Simulation summary

* bare α-Al2O3(0001), C atom (in C4H10Ga; bonded to 2 H, C and Ga, and to Al of the surface) of reacted GaEt3 (split into C4H10Ga (on Al and O) and C2H5 (on Al)), coverage 0.73 per nm²: r2SCAN on r2SCAN+rVV10 geometries (remark: other products may be lower) Bader charge of C (ground state) -0.65 e, Bader charge of C (with the core hole, counting its charge) -1.30 e, adsorbate's gain of Bader electrons with the core hole (which overstates the charge transfer) 0.18
* c-silicon, Au(Si)–B(Si) complex, charge +1, spin 1/2, about C3v symmetry, nucleus: B with 3 Si at 2.06 Å and 1 Au at 2.23 Å, part of the defect and with the most spin: r2SCAN on HSE06 geometries (remark: sensitive to the k-mesh; in a test radical the isotropic part was over 25% off the all-electron value) isotropic ¹¹B hyperfine coupling a 40.5 MHz, axial ¹¹B hyperfine coupling b (A∥ = a + 2b) 16.9 MHz
* Ge-doped polar orthorhombic ZrO2 (Pca2₁) with Ge on 6.25% of cation sites, (001) film with εxx = εyy = -2% in the film plane, one Zr30Ge2O64 SQS supercell, all polar units switched together via the tetragonal phase: GGA-PBEsol (remark: the same calculation in r2SCAN+rVV10 missed its lab check; real films switch at far lower fields) intrinsic coercive field from the path's steepest slope (forward) 11.4 MV/cm, intrinsic coercive field from the path's steepest slope (backward) 9.3 MV/cm
* neutral Ru atom interacting with a neutral Hg atom in vacuum, lowest-energy electronic state found: scalar-relativistic r2SCAN highest occupied orbital energy (1.5 Å apart) -4.18 eV, highest occupied orbital energy (1.6 Å apart) -4.17 eV, highest occupied orbital energy (1.8 Å apart) -4.02 eV, highest occupied orbital energy (2 Å apart) -3.61 eV, highest occupied orbital energy (2.2 Å apart) -4.23 eV, highest occupied orbital energy (2.4 Å apart) -4.36 eV
* lone oxygen adatom on the graphene surface: GGA-PBEsol (remark: not checked against measurements) adsorption energy from the free atom (negative if bound) -2.579 eV
* CH3C(C)CH2(a) → CH2C(C)CH2(a) + H(a) on the Al-terminated (110) face of Al3Ta: harmonic transition-state theory on RPBE//rev-vdW-DF2 log10 of the forward rate constant in s⁻¹ (200 °C) 0.3, log10 of the forward rate constant in s⁻¹ (300 °C) 2.6, log10 of the forward rate constant in s⁻¹ (400 °C) 4.1, log10 of the backward rate constant in s⁻¹ (300 °C, per site at unit coverages) 6.5
* low-density non-crystalline InGaZnO4 (mass density 4.75 g/cm³), Zn atom (bonded to 4 O; 3.86 Å from the defect) at an O vacancy holding one H (charge -1; as H on metal; the missing O was bonded to 2 In and 1 Zn; nearest metals Zn at 1.8 Å, In at 2.3 Å, In at 2.3 Å, Ga at 3.2 Å and Ga at 3.7 Å): r²SCAN (remark: such values missed their lab check; a learned potential made the glass; metals trap two of the electrons, and in HSE06 such forms are almost never as stable as charge +1) quadrupole coupling C_Q of ⁶⁷Zn -19.0 MHz, field-gradient asymmetry η 0.40
* Si vacancy near the interface of SiO2 on 4H-SiC(11-20), 2.3 Å deep in the 4H-SiC, measured from interface 1: HSE06 (remark: one site in one model; the defect moves or rebonds away from this site; a broken-symmetry spin state; this method missed its lab check) transition level above valence band of 4H-SiC (+1/0) 1.86 eV, transition level above valence band of 4H-SiC (0/-1) 2.46 eV